{"formula": "α-cristobalite SiO2(101) slab bearing 4.9 single silanols (≡Si-OH) per square nanometer of surface", "case": "band of the O-H stretch of weakly hydrogen-bonded OH bonded to Si (one mode per cell) at the reacting site after the step O-Hf(OMe)3* + H2S → O-Hf(OMe)2(SH)* + MeOH (earlier: Hf(OMe)4 monomer binds at O-H and loses OMe as MeOH), 1.6 nm² cell", "xc": "r²SCAN+rVV10", "remark": "such values missed their lab check in r2SCAN+rVV10; the product may have lower forms", "harmonic wavenumber [cm-1]": 3645, "harmonic wavenumber with D in place of H [cm-1]": 2656}